When monoclinic Ni2AgCu2Al5 (C2/m) (under biaxial strain of +2.4% in the (010) plane, other dimensions fixed) is calculated with DFT (r2SCAN), the average DOS within approximately ±0.2 eV of the Fermi level is 0.284 states/eV per atom and the mean in-plane stress σ_∥ (positive = tensile) is 6.225 GPa. When ZrV2 (P6/mmm) is calculated with hybrid DFT (HSE06), the average DOS within approximately ±0.2 eV of the Fermi level is 1.007 states/eV per atom.